Calculated properties

RPBE//rev-vdW-DF2 predicts that MoO(OH)* + H* → MoO* + H<sub>2</sub>O* on the Mo/N-terminated β-Mo<sub>2</sub>N(001) surface (remark: the program warned about an electronic state; the saddle is only one stage's, and another may be higher; DFT didn't follow the whole path) has an activation energy E<sub>a</sub> (reference: reactants adsorbed separately) of 2.26 eV. transition-state theory on r²SCAN+rVV10 predicts that the reaction SiMe3(NMe2) → SiMe3* + NMe2* (SiMe3(NMe2) = (dimethylamino)trimethylsilane) on bare Cu(100) (1.01 nm² cell, gas at 10 Pa) (remark: this method missed its lab check on sticking probabilities; a lower path may exist; the product can fall back, so it assumes a further step that takes 1 s; with estimated vibrations) has a base-10 logarithm of the per-site net rate in s⁻¹ at 150 °C, assuming no competing reactions of -8.3, a base-10 logarithm of the per-site net rate in s⁻¹ at 250 °C, assuming no competing reactions of -7.2, a base-10 logarithm of the per-site net rate in s⁻¹ at 350 °C, assuming no competing reactions of -7.9 and a base-10 logarithm of the per-site net rate in s⁻¹ at 450 °C, assuming no competing reactions of -8.8. ωB97M-V//ωB97X-D3(BJ) gives gaseous SnCl3(NHtBu) (name: (tert-butylamido)trichlorotin) an E(anion, optimized) − E(anion, neutral geometry) of -1.42 eV. harmonic transition-state theory on rev-vdW-DF2 predicts that the splitting of AlH(CH<sub>3</sub>)<sub>2</sub>Cl* into AlH(CH<sub>3</sub>)Cl* and CH<sub>3</sub>* on the RuAl(100) surface with aluminum as the outermost layer (remark: this method missed its lab check on barriers; a lower path, on which other bonds change too, may exist) has a log10 of the forward rate constant in s⁻¹ at 200 °C of -0.2, a log10 of the forward rate constant in s⁻¹ at 300 °C of 2.4, a log10 of the forward rate constant in s⁻¹ at 400 °C of 4.2 and a 300 °C reverse rate constant per site at unit coverages, log10(k/s⁻¹) of 1.1. ωB97M-V//PBE0-D3(BJ) predicts that the gas-phase reaction WCl5(OSiMe3) → WCl5 + OSiMe3 (remark: not checked against measurements; unsure, as CCSD(T) disagrees; spin-orbit coupling is treated only roughly) has a BDE at 298 K of 316.1 kJ/mol, a Gibbs energy change on reaction at 298 K and 1 bar of 260 kJ/mol, a Gibbs energy change on reaction at 500 K and 1 bar of 220 kJ/mol and a Gibbs energy change on reaction at 700 K and 1 bar of 180 kJ/mol. ωB97M-V/C-PCM//B3LYP-D4 predicts that the aqueous oxidation of the Si-Ge bond of SiH(GeH3)(SiH3)-GeH3 (a cluster model of SiGe) by H2O2 (3 further explicit waters, etchant at 1 mol/L, multistep oxidation) (remark: this method missed its lab check; the change with temperature is unreliable; ωB97M-V's barriers for Ge and SiGe are far above those from measured etch rates) has a log10 of the per-bond transition state theory rate in s⁻¹ at 80 °C in 1 M etchant of -10.8. r²SCAN+rVV10 predicts that SiH2(NMe2)2 adsorbed on α-quartz SiO2(0001) with 9.7 geminal silanols per nm² (adsorbed without dissociation, 0.70/nm²) (remark: this method missed its lab check) has an electronic adsorption energy ΔE<sub>ads</sub>, exothermic negative of -0.66 eV. harmonic transition-state theory on rev-vdW-DF2 predicts that the reaction CN* → C* + N* on Al/Sc-terminated Al3Sc(111) (remark: this method missed its lab check on barriers; an adsorbed atom has sunk below the surface) has a 300 °C reverse rate constant per site at unit coverages, log10(k/s⁻¹) of -0.3. transition-state theory on r²SCAN+rVV10 predicts that the reaction H* + H* → H2(g) (recombinative desorption) at two neighbouring top atoms (C-H and C-H) on H-covered diamond(111) (lateral cell size 0.88 nm²) (remark: this method missed its lab check on barriers; a spin crossing wasn't calculated) has a log₁₀ k at 700 °C (barrier crossing, k in s⁻¹) of -5.9, a log₁₀ k at 900 °C (barrier crossing, k in s⁻¹) of -2.4 and a log₁₀ k at 1100 °C (barrier crossing, k in s⁻¹) of 0.2. rev-vdW-DF2 predicts that the band of the Hf-Cl stretch of Cl bonded to Hf (mixed with the motion of the slab's own bonds; 2 modes per cell) at the reacting site after the step Si-H* + HfCl4 → Si-HfCl3* + HCl on 4H-SiC(0001) surface with each topmost Si atom terminated by one H (A<sub>cell</sub> = 1.0 nm²) (remark: the product may have lower forms; less sure, as it couples to atoms that were held) has a mean harmonic wavenumber weighted by IR intensity of 363 cm^-1. r²SCAN+rVV10 predicts that W(100) with a single W adatom (remark: this method missed its lab check on metal adatoms; probably depends on the cell's size; the program warned about an electronic state; the slab's magnetism may be an artefact) has an adsorption energy relative to the free atom (negative = bound) of -7.750 eV. RPBE//rev-vdW-DF2 gives the reaction Pt(cyclo[CH2CH2CHCHCH2CHCHCH])(CH3)2* → Pt(CH3)2* + cyclo[CH2CH2CHCHCH2CHCHCH]* on Si-terminated PtSi(011) (axes b < a < c) (remark: the saddle is mainly another motion than the bond's breaking) a forward activation barrier from the adsorbed reactant of 0.98 eV. DFT (LDA) predicts that monoclinic P21/c ZrO<sub>2</sub> with 6.25% cation-site Gd doping and 1.56% of O sites vacant for charge compensation (zero stress, one Zr<sub>30</sub>Gd<sub>2</sub>O<sub>63</sub> special quasirandom structure (SQS)) (remark: not checked against measurements) has an orientationally averaged ε<sub>∞</sub> of 5.20. ωB97M-V/SMD//B3LYP-D4 predicts that the scission of the Si-N bond of Si(NHSiH<sub>3</sub>)<sub>2</sub>(NH<sub>2</sub>)-NH<sub>2</sub> (a Si3N4 model cluster) by OH⁻ in aqueous solution (with 3 extra explicit water molecules and 1 M etchant, via an associative route) (remark: this method missed its lab check) has a Gibbs free energy of the reactant complex relative to the separated reactants at 25 °C of 30.2 kJ/mol, a Gibbs free energy change at 25 °C from the separated reactants to transition state 1 (Si-O bond-forming step) of 59.1 kJ/mol, a free energy of intermediate 1 (adduct) at 25 °C with respect to the separated reactants of 39.8 kJ/mol, a ΔG(IM2) relative to isolated reactants (adduct, T = 25 °C) of 13.8 kJ/mol and a ΔG<sub>PC</sub> relative to isolated reactants (T = 25 °C) of -40.2 kJ/mol. r²SCAN+rVV10 on rescaled r²SCAN geometries gives the V_Ti–Cl complex in tetragonal TiAl<sub>3</sub> (titanium trialuminide) [I4/mmm, No. 139] (Cl coordinated by 3 Ti and 9 Al, one Al displaced from its site onto the Ti sublattice, vacancy formation energy included, Cl from HCl with H<sub>2</sub> as by-product, removed Ti referenced to elemental Ti) (remark: not checked against measurements) a dissolution energy neglecting zero-point vibrations of 3.91 eV and a solution energy including r2SCAN zero-point energy of 3.90 eV. rev-vdW-DF2 predicts that the adsorbed Ta(CH<sub>3</sub>NCH<sub>2</sub>) species on the N-terminated (10-11) facet of ε-phase TaN has a minimum adsorbate–surface Ta–N distance of 1.99 Å, a shortest Ta(adsorbate)–Ta(surface) bond length of 2.86 Å, a minimum adsorbate–surface C–Ta distance of 2.35 Å, a Ta–C bond distance in the adsorbate of 2.31 Å, a largest C-H bond length inside the adsorbate of 1.12 Å and a Ta–N bond distance in the adsorbate of 1.95 Å. r²SCAN+rVV10 gives perovskite SrTiO3 with 1 Mg for Ti and 1 O vacancy in 4 formula units (lowest arrangement found, stress-free, space group Pm, pseudocubic axes a ≤ b ≤ c) (remark: this method missed its lab check; the cell is polar, so this may be a frozen ferroelectric's response; omits the quantum motion that keeps real SrTiO3 non-polar) a frequency of the soft mode polarized along a of 38 cm^-1, a frequency of the soft mode polarized along b of 77 cm^-1, a c-axis soft-mode frequency of 38 cm^-1, a ratio of the soft-mode dielectric strength to the ionic permittivity along a of 0.11, a soft-mode fraction of the ionic dielectric constant along b of 0.27 and a ratio of the soft-mode dielectric strength to the ionic permittivity along c of 0.37. rev-vdW-DF2 predicts that the reaction CH2NC* → CH2* + CN* on Mo(110) (remark: this method missed its lab check) has a forward activation barrier from the adsorbed reactant of 0.66 eV. ωB97M-V//ωB97X-D3(BJ) gives gaseous SnEtCl3 (name: trichloro(ethyl)tin) a ΔE<sub>relax</sub> (cation, neutral geometry → cation geometry) of -0.83 eV and an E(anion, optimized) − E(anion, neutral geometry) of -1.49 eV. HSE06 ΔSCF on r²SCAN+rVV10 geometries gives an O atom (in a molecule with no bond to the surface; bonded to H and C; accepting an H bond from O, donating an H bond to O) of intact adsorbed hexafluoroacetylacetone (enol) on hydroxylated α-Al2O3(0001), with 15.3 bridging OH per nm² (coverage 0.73 per nm²) (remark: its lab check passed, but had no case like this; at best metastable, as a reacted form is lower; less sure, as electrons probably drifted into a level that the hole pulls down) an O 1s core-electron binding energy (CEBE) from the adsorbate-free substrate's vacuum level on a scale anchored to one measured line of 539.30 eV and an O 1s BE shift from the substrate signal of 5.15 eV. RPBE on rescaled rev-vdW-DF2 geometries gives a single Br-for-Si substitution 5.4 Å under the terminating Sc plane of ScSi(010) (axes c < a < b) (remark: the same calculation in rev-vdW-DF2 missed its lab check on pure metals) a Br_Si defect formation energy with chemical potentials fixed by gas-phase HBr minus ½ H<sub>2</sub> for Br and the elemental solid for Si of 1.98 eV. detailed balance with unit sticking on optB88-vdW//rev-vdW-DF2 gives RuO<sub>4</sub> adsorbed on the Ru(10-15) surface (remark: the same calculation in rev-vdW-DF2 missed its lab check on binding energies) a log10 of the desorption rate constant in s⁻¹ at 200 °C of -52.0, a log10 of the desorption rate constant in s⁻¹ at 300 °C of -39.9 and a log10 of the desorption rate constant in s⁻¹ at 400 °C of -31.5. B2GP-PLYP-D3(BJ)//ωB97X-D3(BJ) predicts that the gas-phase ion-pair formation e⁻ + SiH2(OMe2) → SiH(OMe2)⁺ + H⁻ + e⁻ (remark: not checked against measurements) has a minimum energy thermochemically required for the reaction at 0 K of 8.55 eV. LAK on r²SCAN geometries predicts that an O atom (bonded to 1 In and 2 Ga; 2.90 Å from the defect) at interstitial H (charge +1; as a hydroxyl; nearest metals In at 2.5 Å, In at 2.7 Å, In at 2.7 Å, Zn at 2.7 Å and Ga at 2.7 Å) in amorphous InGaZnO4 (cooled at 3 K/ps) (remark: such values missed their lab check; a learned potential made the glass) has an oxygen-17 quadrupolar coupling C_Q of 4.48 MHz. r²SCAN-D4//ωB97X-D3(BJ) predicts that the gas-phase dissociative electron attachment e⁻ + C2H3F → CHF=CH⁻ + H (parent molecule: fluoroethylene) (remark: not checked against measurements) has a minimum energy thermochemically required for the reaction at 0 K of 3.30 eV. HISS gives C in an interstitial position (C<sub>i</sub>) in beta-silicon nitride (spin state with total moment 1 μB for defect charge -1 and 0 μB for defect charge -2, metastable form of the defect at charge -2) (remark: one vibration describes it poorly; from an extrapolated curve; such barriers missed their lab check, and real ones can be far lower) a classical hole trapping barrier from configuration-coordinate potential energy curves, defect charge -2 before capture of 2.14 eV. ωB97M-V/SMD//B3LYP-D4 gives the aqueous cleavage of the Si-N bond of Si(NH2)3-N(CH3)SiH3 (a cluster model of SiCN) by HF (3 further explicit waters, etchant at 1 mol/L, associative path) (remark: this method missed its lab check; in ωB97M-V/SMD it lies below a neighboring minimum, so is no barrier from that side) a ΔG‡(TS2, H transfer) measured from the separated reactants at 25 °C of -3.8 kJ/mol. rev-vdW-DF2//r²SCAN+rVV10 predicts that an inhibitor layer of phenylphosphonic acid (bound by PhPO3H2 + OH* → PC6H5O3* + H* + H2O) on amorphous HfO<sub>2</sub> with 6.7×10¹⁴ OH/cm² (slab cell with a surface area of 1.19 nm²) (remark: r2SCAN+rVV10 missed its lab check on layers' densities and losses; one patch of a glass that a learned potential made; the first product reacted further) has a coverage-dependent reaction energy per added molecule (0 to 0.8 molecules per nm²) of -1.65 eV, a coverage-dependent reaction energy per added molecule (0.8 to 1.7 molecules per nm²) of -1.69 eV, a coverage-dependent reaction energy per added molecule (1.7 to 2.5 molecules per nm²) of -1.78 eV, a coverage-dependent reaction energy per added molecule (2.5 to 3.3 molecules per nm²) of -0.85 eV and a coverage-dependent reaction energy per added molecule (3.3 to 4.2 molecules per nm²) of 0.06 eV. CCSD(T)//ωB97X-D3(BJ) predicts that the gas-phase dissociative ionization e⁻ + SiEtCl3 → SiCl3⁺ + C2H5 + 2 e⁻ (remark: not checked against measurements) has a minimum energy thermochemically required for the reaction at 0 K of 11.73 eV. B2GP-PLYP-D3(BJ)//ωB97X-D3(BJ) gives gaseous GeBrI3 (name: bromotriiodogermane) a VIE of 9.53 eV. r²SCAN+rVV10 predicts that the etch step *AlF + HF(g) → *AlF-F + H (on 1 N) (HF splitting its H-F bond) on F/H-terminated AlN(10-10) (one F per surface Al, one H per surface N) (0.93 nm² slab model) (remark: the saddle covers only a later part of the step) has an outward dipole moment of the cell at the TS relative to the unreacted surface of 0.13 e Å. DFT (r2SCAN) predicts that substitutional Sn on the W site in amorphous W<sub>2</sub>C (site-averaged) (remark: not checked against measurements; a learned potential made the glass; some hops differ from the host atom's; only 2 sites gave a value; sites were chosen for an easy hop of the host's atom) has an E<sub>bind</sub> to an adjacent W vacancy (> 0 for attraction) of 0.02 eV.